DFT results

Q: What does HSE06 on r2SCAN geometries give for an O vacancy holding one H (charge 0; as H on metal; the missing O was bonded to 2 Ga and 1 Zn; nearest metals Zn at 1.7 Å, Ga at 1.7 Å, Ga at 2.7 Å, Ga at 3.6 Å and In at 3.8 Å) in low-density non-crystalline InGaZnO₄ (mass density 4.75 g/cm³) (remark: not checked against measurements; a learned potential made the glass; it may ionize in a larger cell; this form is never the stable one in HSE06)?
A: The standard deviation of the whole ESR pattern from In, Ga and H hyperfine splittings is 97.1 mT, the standard deviation of the whole ESR pattern from In, Ga and H hyperfine splittings (without the nucleus that adds most) is 57.0 mT and the participation ratio of the spin (as a share of a cell of about 170 atoms) is 0.039.